BiTiNbO<sub>6</sub> (P1), hole transport
functional: r2SCAN + SOC
Seebeck coefficient α for a doping density of 1e+18/cm³ at 600 K: 739 uV/K
Seebeck coefficient α for a doping density of 1e+19/cm³ at 600 K: 541 uV/K
Seebeck coefficient α for a doping density of 1e+20/cm³ at 600 K: 343 uV/K
Seebeck coefficient α for a doping density of 1e+21/cm³ at 600 K: 145 uV/K

Zn<sub>4</sub>BeS<sub>5</sub> (I-4m2), hole transport
functional: r2SCAN + SOC
Seebeck coefficient α for a doping density of 1e+18/cm³ at 600 K: 641 uV/K
Seebeck coefficient α for a doping density of 1e+19/cm³ at 600 K: 443 uV/K
Seebeck coefficient α for a doping density of 1e+20/cm³ at 600 K: 252 uV/K
Seebeck coefficient α for a doping density of 1e+21/cm³ at 600 K: 100 uV/K

Cu<sub>2</sub>ZnSiTe<sub>2</sub>S<sub>2</sub> (C2), electrons as charge carriers
functional: r2SCAN + SOC
Seebeck coefficient α for a doping density of 1e+18/cm³ at 600 K: -474 uV/K
Seebeck coefficient α for a doping density of 1e+19/cm³ at 600 K: -289 uV/K
Seebeck coefficient α for a doping density of 1e+20/cm³ at 600 K: -144 uV/K
Seebeck coefficient α for a doping density of 1e+21/cm³ at 600 K: -65 uV/K

Ca<sub>2</sub>MgO<sub>3</sub> (P-3m1), electrons as charge carriers
functional: HSE06 + SOC
Seebeck coefficient α for a doping density of 1e+18/cm³ at 600 K: -642 uV/K
Seebeck coefficient α for a doping density of 1e+19/cm³ at 600 K: -445 uV/K
Seebeck coefficient α for a doping density of 1e+20/cm³ at 600 K: -251 uV/K
Seebeck coefficient α for a doping density of 1e+21/cm³ at 600 K: -94 uV/K

ordered Mg<sub>0.5</sub>Zn<sub>0.5</sub>Se (Cm), electrons as charge carriers
functional: r2SCAN + SOC
Seebeck coefficient α for a doping density of 1e+18/cm³ at 600 K: -364 uV/K
Seebeck coefficient α for a doping density of 1e+19/cm³ at 600 K: -178 uV/K
Seebeck coefficient α for a doping density of 1e+20/cm³ at 600 K: -55 uV/K

Bi(BF<sub>4</sub>)<sub>3</sub> (P6<sub>3</sub>/m), electrons as charge carriers
functional: r2SCAN + SOC
remark: The electrons are so heavy that they may hop rather than move in bands, which the calculation assumes
Seebeck coefficient α for a doping density of 1e+18/cm³ at 600 K: -785 uV/K
Seebeck coefficient α for a doping density of 1e+19/cm³ at 600 K: -587 uV/K
Seebeck coefficient α for a doping density of 1e+20/cm³ at 600 K: -388 uV/K
Seebeck coefficient α for a doping density of 1e+21/cm³ at 600 K: -181 uV/K

BaNb<sub>2</sub>O<sub>4</sub> (Pbcm), hole transport
functional: HSE06 + SOC
Seebeck coefficient α for a doping density of 1e+18/cm³ at 600 K: 517 uV/K
Seebeck coefficient α for a doping density of 1e+19/cm³ at 600 K: 321 uV/K
Seebeck coefficient α for a doping density of 1e+20/cm³ at 600 K: 144 uV/K
Seebeck coefficient α for a doping density of 1e+21/cm³ at 600 K: 48 uV/K

LiBaAlF<sub>6</sub> (P2<sub>1</sub>/c), hole transport
functional: r2SCAN + SOC
remark: The holes are so heavy that they may hop rather than move in bands, which the calculation assumes
Seebeck coefficient α for a doping density of 1e+18/cm³ at 600 K: 903 uV/K
Seebeck coefficient α for a doping density of 1e+19/cm³ at 600 K: 704 uV/K
Seebeck coefficient α for a doping density of 1e+20/cm³ at 600 K: 506 uV/K
Seebeck coefficient α for a doping density of 1e+21/cm³ at 600 K: 308 uV/K

monoclinic double perovskite Sr<sub>2</sub>InNbO<sub>6</sub>, hole transport
functional: HSE06 + SOC
Seebeck coefficient α for a doping density of 1e+18/cm³ at 600 K: 831 uV/K
Seebeck coefficient α for a doping density of 1e+19/cm³ at 600 K: 632 uV/K
Seebeck coefficient α for a doping density of 1e+20/cm³ at 600 K: 434 uV/K
Seebeck coefficient α for a doping density of 1e+21/cm³ at 600 K: 239 uV/K

Ba<sub>8</sub>HfTi<sub>7</sub>O<sub>24</sub> (I4mm), electrons as charge carriers
functional: r2SCAN + SOC
Seebeck coefficient α for a doping density of 1e+18/cm³ at 600 K: -589 uV/K
Seebeck coefficient α for a doping density of 1e+19/cm³ at 600 K: -391 uV/K
Seebeck coefficient α for a doping density of 1e+20/cm³ at 600 K: -194 uV/K
Seebeck coefficient α for a doping density of 1e+21/cm³ at 600 K: -47 uV/K

lead carbodiimide (PbCN<sub>2</sub>) (Pnma), hole transport
functional: HSE06 + SOC
Seebeck coefficient α for a doping density of 1e+18/cm³ at 600 K: 751 uV/K
Seebeck coefficient α for a doping density of 1e+19/cm³ at 600 K: 552 uV/K
Seebeck coefficient α for a doping density of 1e+20/cm³ at 600 K: 355 uV/K
Seebeck coefficient α for a doping density of 1e+21/cm³ at 600 K: 165 uV/K

Sr<sub>3</sub>Ta<sub>2</sub>O<sub>8</sub> (R-3m), hole transport
functional: r2SCAN + SOC
Seebeck coefficient α for a doping density of 1e+18/cm³ at 600 K: 827 uV/K
Seebeck coefficient α for a doping density of 1e+19/cm³ at 600 K: 628 uV/K
Seebeck coefficient α for a doping density of 1e+20/cm³ at 600 K: 430 uV/K
Seebeck coefficient α for a doping density of 1e+21/cm³ at 600 K: 232 uV/K